Computed values

Crystal	Symmetry	System	Method	Distance between the B-N neighbours that the load stretches most (at 0% shear strain) [Å]	Distance between the B-N neighbours that the load stretches most (at 1.4% shear strain) [Å]	Distance between the B-N neighbours that the load stretches most (at 3.5% shear strain) [Å]	Distance between the B-N neighbours that the load stretches most (at 7% shear strain) [Å]	Distance between the B-N neighbours that the load stretches most (at 10.5% shear strain) [Å]	Distance between the B-N neighbours that the load stretches most (at 14% shear strain) [Å]
BN (boron nitride)	P6_3mc	wurtzite, (10-10)[-12-10] shear, all other stress components relaxed	DFT (r2SCAN)	1.561	1.568	1.579	1.599	1.621	1.645